Simulation summary

With DFT-r2SCAN, we obtain for BaAu₂GeS₄ [C222₁] an electron mass (along a) of 0.30 m_e, an electron mass (along c) of 0.31 m_e and an electron mass (along b) of 0.57 m_e. Calculations on RbHoSnI6 [P312] with r2SCAN+rVV10 yield an electron mass (in the ab plane) of 2.1 m_e and an electron mass (along c) of 4.3 m_e. Calculations on C₉H₁₁BO₄ [P1̄] with r2SCAN+rVV10 yield an electron mass (at 5° from a) of 2.3 m_e, an electron mass (at 7° from [01−1]) of 7.0 m_e and an electron mass (at 15° from [011]) of 22 m_e. With r2SCAN+rVV10, we obtain for C₇H₈ClNO₂ [P2₁/c] an electron mass (at 22° from a) of 1.9 m_e, an electron mass (at 11° from [101]) of 2.5 m_e and an electron mass (along b) of 10 m_e. With r2SCAN+U+rVV10, we obtain for V₆O₅F₁₉ [P1] an electron mass (along [1−10]) of 3.2 m_e. Calculations on ordered ZnSn₀.₅Si₀.₅P₂ [I4̄] with DFT-r2SCAN yield an electron mass (in the ab plane) of 0.56 m_e and an electron mass (along c) of 0.39 m_e. Calculations on C₆H₉Cl₃N₂O₅Sn [P1̄] with r2SCAN+rVV10 yield an electron mass (at 14° from a) of 1.8 m_e, an electron mass (at 14° from the normal to the ac plane) of 4.2 m_e and an electron mass (at 16° from c) of 9.5 m_e. With r2SCAN+rVV10, we obtain for Y₃InTe₆ [Cmc2₁] an electron mass (along c) of 0.38 m_e, an electron mass (along b) of 0.69 m_e and an electron mass (along a) of 1.5 m_e. With r2SCAN+U, we obtain for K₂NiO₂ [I4/mmm] an electron mass (in the ab plane) of 12 m_e and an electron mass (along c) of 34 m_e. With r2SCAN+rVV10, we obtain for Rb2CaYbBi2 [P-4m2] an electron mass (in the ab plane) of 0.37 m_e and an electron mass (along c) of 0.56 m_e. Calculations on Li₄ZnSe₃ [Cc] with DFT-r2SCAN yield an electron mass (at 3° from c) of 0.21 m_e, an electron mass (along b) of 0.41 m_e and an electron mass (at 3° from the normal to the bc plane) of 0.54 m_e. Calculations on ordered In₀.₅Al₀.₅Sb [P4̄m2] with r2SCAN+rVV10 yield an electron mass (in the ab plane) of 0.15 m_e and an electron mass (along c) of 0.15 m_e. Calculations on C₅H₈AgBrN₂ [C2/m] with r2SCAN+rVV10 yield an electron mass (at 2° from c) of 1.3 m_e, an electron mass (along b) of 2.3 m_e and an electron mass (at 2° from the normal to the bc plane) of 20 m_e. Calculations on Ca₂CuO₂I₂ [I4/mmm] with r2SCAN+rVV10 yield an electron mass (in the ab plane) of 0.84 m_e. Calculations on SrHoAgTe₃ [P2₁/m] with r2SCAN+rVV10 yield an electron mass (along b) of 0.27 m_e, an electron mass (at 4° from a) of 0.30 m_e and an electron mass (at 4° from the normal to the ab plane) of 3.5 m_e. With r2SCAN+U, we obtain for Li₄CrSiO₆ [C2] an electron mass (at 6° from the normal to the bc plane) of 3.8 m_e, an electron mass (at 6° from c) of 12 m_e and an electron mass (along b) of 14 m_e.